DFT results

## Li$_{2}$PtAl$_{2}$ intermetallic (R$\bar{3}$m)
PBEsol results
formation energy: -0.7 eV/atom

## CuVS3 (Pnma)
r2SCANh results
formation energy: -0.7 eV/atom

## PtAu3Al4 (R3)
r2SCAN results
formation energy: -0.5 eV/atom

## Zr$_{10}$Te$_{11}$ (zirconium telluride) (R3m), NM calculation
r2SCAN results
formation energy: -1.0 eV/atom